At the Boltzmann equation in r²SCAN+U level, orthorhombic MoLaO₃ (Pnma) (temperature: 300) (remark: without scattering by spins) shows a mean lattice thermal conductivity in r2SCAN+U at 300 K of 5.19 W/(m K), a lattice thermal conductivity in its worst direction at 300 K by the Boltzmann equation in r2SCAN+U of 4.93 W/(m K) and a ratio of the best direction's lattice thermal conductivity to the worst's at 300 K by the Boltzmann equation in r2SCAN+U of 1.09.

At the Boltzmann equation in r²SCAN+U level, tetragonal MnNi₁₈O₂₀ (I4/mmm) (remark: without scattering by spins) shows a mean lattice thermal conductivity in r2SCAN+U at 300 K of 18.7 W/(m K).

According to Boltzmann equation in r²SCAN+U, monoclinic Ni₂Gd₂O₅ (Cc) (temperature: 300) (remark: without scattering by spins) has a mean lattice thermal conductivity in r2SCAN+U at 300 K of 4.35 W/(m K), a lattice thermal conductivity in its worst direction at 300 K by the Boltzmann equation in r2SCAN+U of 4.16 W/(m K) and a ratio of the best direction's lattice thermal conductivity to the worst's at 300 K by the Boltzmann equation in r2SCAN+U of 1.13.

At the Boltzmann equation in r²SCAN+U level, Fe3Ga2(PO4)4 (P-1) (temperature: 300) (remark: without scattering by spins) shows a mean lattice thermal conductivity in r2SCAN+U at 300 K of 2.56 W/(m K), a lattice thermal conductivity in its worst direction at 300 K by the Boltzmann equation in r2SCAN+U of 2.16 W/(m K) and a ratio of the best direction's lattice thermal conductivity to the worst's at 300 K by the Boltzmann equation in r2SCAN+U of 1.49.